DFT results

MnCoPt6 in P4mm by MACE-MPA-0 (machine-learned potential) → bulk modulus 238 GPa
Wadsley–Roth Nb12WO33, under biaxial strain of -1% in the (100) plane by GGA-PBEsol → energy relative to the unstrained cell 2.356 meV/atom, mean in-plane stress, positive in tension -2.510 GPa